DFT results

compound & symmetry & system & theory & work function [eV] \\
\hline
Mg$_{2}$Au$_{3}$Cu(010) slab & #65 & thickness t = 20.2 Å & r2SCAN & 4.3 \\